{"formula": "Au2GaLaZn", "sg": "I-4m2, No. 119", "xc": "PET-OMat-S (machine-learned potential)", "remark": "doubtful: it relaxed to a cell whose proportions differ from the given one's by over 8%", "wavenumber of the lowest-lying optical phonon at the Brillouin zone centre (negative if imaginary) [1/cm]": 45.65}